DFT results

PBEsol run on single Pt atom adsorbed at an A-type, square-microfaceted step of Hf(0001) (remark: the same calculation in r2SCAN+rVV10 missed its lab check on barriers) finished: hopping barrier on the upper terrace = 0.426 eV, hopping barrier along the step's foot = 0.690 eV, barrier for descending the step by a hop, from its upper edge = 1.366 eV, Ehrlich-Schwoebel barrier by a hop (descent saddle less terrace saddle) = 1.062 eV, barrier for descending the step by exchange, from its upper edge = 0.775 eV, Ehrlich-Schwoebel barrier by exchange (descent saddle less terrace saddle) = 0.471 eV
r2SCAN+rVV10 run on a single Zr adatom at a B step (with a triangular microfacet) of Al(111) (remark: this method missed its lab check on barriers; the adatom is metastable, as it's lower once it enters or rearranges the surface) finished: hopping barrier on the upper terrace = 0.241 eV, hopping barrier along the step's foot = 0.192 eV, barrier for descending the step by a hop, from its upper edge = 0.992 eV, Ehrlich-Schwoebel barrier by a hop (descent saddle less terrace saddle) = 1.009 eV, barrier for descending the step by exchange, from its upper edge = 0.013 eV, Ehrlich-Schwoebel barrier by exchange (descent saddle less terrace saddle) = 0.031 eV